Computed values

At the the RPA on a reaction (on r2SCAN's orbitals) level, CoCO3 in R-3c (reaction: cathode_Li) shows a mean discharge potential against lithium with a lower cut-off of 1.5 V from the random-phase approximation (RPA) of 2.64 V.
At the r²SCAN level, the (331) surface of YNi2 in Fd-3m (no spin) shows a workfunction of 3.32 eV.
At the r2SCAN+rVV10 level, the gold ruthenium fluoride AuRuF₇ in P2₁2₁2₁, no. 19 shows a net spin moment of 0.00 μB per atom.
According to diffusion Monte Carlo on cohesion (with LDA's fixed nodes, against r2SCAN), CaF2 in Fm-3m has a DMC correction to the cohesive energy of -0.08 eV atom⁻¹.
According to r²SCAN, the gold indium gallium oxide AuInGa₂O₆ in C2/m, no. 12 has a net spin moment of 0.00 μB per atom.
At the r²SCAN level, the indium iridium oxide InIr₂O₆ in P2₁/m, no. 11 shows a stabilization energy of the most stable spin configuration found, collinear or not, relative to the trial's own configuration of 0.0 meV per magnetic atom, a noncollinear stabilization energy with the crystal structure held fixed of 0.0 meV per magnetic atom, an energy gain of noncollinear order over the lowest collinear state of 0.0 meV per magnetic atom, a stabilisation energy of non-coplanar magnetic order with respect to the lowest-energy planar or collinear order of 0.0 meV per magnetic atom, an energy of the FM state above the lowest magnetic order (collinear or noncollinear) of 4 meV per magnetic atom and a net magnetization μ₀M with unconstrained spin directions of 0.00 T.
At the r2SCAN+rVV10 level, the lutetium copper telluride LuCuTe₂ in R-3m, no. 166 shows a net spin moment of 0.00 μB per atom.
At the r2SCAN+rVV10 level, ScCr2As2 in P-3m1 shows a maximum local magnetic moment of 3.28 μ_B, a Js of 0.00 T, an absolute value of the spin polarization at EF of 0.00 % and an energetic preference for ferromagnetism over the lowest-lying alternative ordering of -257 meV per magnetic atom.